{"formula": "a-InGaZnO4 model prepared by cooling at 3 K/ps", "case": "Ga atom (neighbours O at 1.90, 1.93, 1.94, 1.98 and 1.98 Å; H at 2.11 Å; nearest metal Ga at 2.98 Å; 2.11 Å from the defect) at interstitial H (charge 0; as H on metal; nearest metals Zn at 1.7 Å, Ga at 2.1 Å, Ga at 2.6 Å, In at 2.9 Å and In at 3.3 Å)", "xc": "LAK on r2SCAN geometries", "remark": "a learned potential made the glass; the structure isn't a minimum in HSE06; this form is never the stable one in HSE06", "s-orbital spin population in the atom's PAW sphere [electrons]": -0.004, "np↑ − np↓ within the atomic PAW sphere [electrons]": -0.001, "on-site d spin population (PAW sphere) [electrons]": 0.009}